When Zr3Pt2LiZn3 (P-62m) is calculated with DFT-HSE06, the calculated band gap is 0.00 eV.
We ran EAM (force field) on Ti3Cu2 (I4/mmm) (at 2 GPa) and found that its volume is 15.2 Å³ per atom.
When HfMo3 (P4/mmm) is calculated with optB88-vdW, the volume is 16.9 Å³ per atom.
When Mg2PbHg3Se3Te3 (No. 8) is calculated with DFT-PBEsol, the bulk modulus is 34 GPa.